Q: What does r²SCAN give for a configurationally random alloy of Zr2Si0.5Ir0.5 (space group I4/mcm)?
A: The mean nearest neighbour distances (Zr–Si) is 2.82 Å, the mean nearest neighbour distances (Zr–Ir) is 2.83 Å, the mean nearest neighbour distances (Si–Si) is 2.74 Å, the mean nearest neighbour distances (Si–Ir) is 2.71 Å and the mean nearest neighbour distances (Ir–Ir) is 2.76 Å.

Q: What does r²SCAN give for a configurationally random alloy of Fe0.467Co0.533Ti2S4 (space group C2/m) (remark: One of its two starts of the spins gave no result, and may have been far lower, so its energies are only upper limits)?
A: The mean nearest neighbour distances (Fe–S) is 2.44 Å and the mean nearest neighbour distances (Co–S) is 2.42 Å.

Task: estimate the r²SCAN result for a configurationally random alloy of Zr0.75Mn0.25O2 (space group P21/c).
Answer: mean nearest neighbour distances (Zr–O) 2.13 Å and mean nearest neighbour distances (Mn–O) 1.93 Å

Q: What does r²SCAN give for a random alloy of Fe0.5Mn0.5Al6 (space group Cmcm)?
A: The mean nearest neighbour distances (Fe–Al) is 2.52 Å and the mean nearest neighbour distances (Mn–Al) is 2.53 Å.

Q: What does r²SCAN give for a configurationally random alloy of Zr0.875Ru0.125O2 (space group P21/c)?
A: The mean nearest neighbour distances (Zr–O) is 2.16 Å and the mean nearest neighbour distances (Ru–O) is 2.16 Å.

Task: estimate the r2SCAN+U result for a configurationally random alloy of CaV0.625Zr0.375O3 (space group Pnma).
Answer: mean nearest neighbour distances (V–O) 1.95 Å and mean nearest neighbour distances (Zr–O) 2.08 Å

Q: What does r²SCAN give for a random alloy of Ca0.746La0.254 (space group Fm-3m)?
A: The mean nearest neighbour distances (Ca–Ca) is 3.90 Å, the mean nearest neighbour distances (Ca–La) is 3.92 Å and the mean nearest neighbour distances (La–La) is 3.68 Å.

Task: estimate the r2SCAN+U result for a configurationally random alloy of GdV0.5Fe0.5O3 (space group Pnma).
Answer: mean nearest neighbour distances (V–O) 2.01 Å and mean nearest neighbour distances (Fe–O) 2.02 Å

Task: estimate the r2SCAN+rVV10 result for a configurationally random alloy of Pt0.857Mo0.143S2 (space group P-3m1).
Answer: mean nearest neighbour distances (Pt–S) 2.39 Å and mean nearest neighbour distances (Mo–S) 2.46 Å

Q: What does r²SCAN give for a configurationally random alloy of Ga0.5Al1.5O3 (space group C2/m)?
A: The mean nearest neighbour distances (Ga–O) is 1.93 Å and the mean nearest neighbour distances (Al–O) is 1.86 Å.

Q: What does r²SCAN give for a random alloy of Ge0.929Si0.071O2 (space group P42/mnm)?
A: The mean nearest neighbour distances (Ge–O) is 1.89 Å and the mean nearest neighbour distances (Si–O) is 1.81 Å.

Task: estimate the r2SCAN+rVV10 result for a configurationally random alloy of Cu2GeTe0.733S2.267 (space group Imm2).
Answer: mean nearest neighbour distances (Cu–Te) 2.54 Å, mean nearest neighbour distances (Cu–S) 2.29 Å, mean nearest neighbour distances (Ge–Te) 2.59 Å and mean nearest neighbour distances (Ge–S) 2.30 Å

Q: What does r2SCAN+rVV10 give for a random alloy of HfS1.256O0.744 (space group P-3m1)?
A: The mean nearest neighbour distances (Hf–S) is 2.55 Å and the mean nearest neighbour distances (Hf–O) is 2.10 Å.

Q: What does r²SCAN give for a configurationally random alloy of ZnO0.933Te0.067 (space group F-43m)?
A: The mean nearest neighbour distances (Zn–O) is 1.99 Å and the mean nearest neighbour distances (Zn–Te) is 2.49 Å.

Task: estimate the r²SCAN result for a configurationally random alloy of Ga0.208Al1.792O3 (space group C2/m).
Answer: mean nearest neighbour distances (Ga–O) 1.94 Å and mean nearest neighbour distances (Al–O) 1.86 Å

Task: estimate the r2SCAN+rVV10 result for a configurationally random alloy of Mg0.489Zn0.511Te (space group F-43m).
Answer: mean nearest neighbour distances (Mg–Te) 2.77 Å and mean nearest neighbour distances (Zn–Te) 2.65 Å

Task: estimate the r2SCAN+rVV10 result for a configurationally random alloy of HgSe0.881Te0.119 (space group P3221).
Answer: mean nearest neighbour distances (Hg–Se) 2.53 Å and mean nearest neighbour distances (Hg–Te) 2.68 Å

Task: estimate the r²SCAN result for a random alloy of Cr2Ga0.25Al0.75C (space group P63/mmc).
Answer: mean nearest neighbour distances (Cr–Ga) 2.66 Å, mean nearest neighbour distances (Cr–Al) 2.67 Å, mean nearest neighbour distances (Ga–Ga) 2.89 Å, mean nearest neighbour distances (Ga–Al) 2.86 Å and mean nearest neighbour distances (Al–Al) 2.86 Å

Task: estimate the r²SCAN result for a random alloy of Y1.25La0.75O3 (space group Ia-3).
Answer: mean nearest neighbour distances (Y–O) 2.30 Å and mean nearest neighbour distances (La–O) 2.42 Å

Task: estimate the r²SCAN result for a configurationally random alloy of Zr2Co0.75Ir0.25 (space group I4/mcm).
Answer: mean nearest neighbour distances (Zr–Co) 2.73 Å, mean nearest neighbour distances (Zr–Ir) 2.78 Å, mean nearest neighbour distances (Co–Co) 2.79 Å, mean nearest neighbour distances (Co–Ir) 2.84 Å and mean nearest neighbour distances (Ir–Ir) 2.89 Å

Task: estimate the r²SCAN result for a random alloy of Sc0.25La0.75Pd3 (space group Pm-3m).
Answer: mean nearest neighbour distances (Sc–Pd) 2.86 Å and mean nearest neighbour distances (La–Pd) 2.96 Å

Task: estimate the r2SCAN+U result for a random alloy of NiMn0.5Rh0.5F6 (space group R-3).
Answer: mean nearest neighbour distances (Mn–F) 1.82 Å and mean nearest neighbour distances (Rh–F) 1.92 Å

Q: What does r²SCAN give for a configurationally random alloy of AlAs0.923N0.077 (space group F-43m)?
A: The mean nearest neighbour distances (Al–As) is 2.45 Å and the mean nearest neighbour distances (Al–N) is 2.02 Å.

Q: What does r²SCAN give for a random alloy of Al0.938Mo0.062P (space group F-43m)?
A: The mean nearest neighbour distances (Al–P) is 2.37 Å and the mean nearest neighbour distances (Mo–P) is 2.39 Å.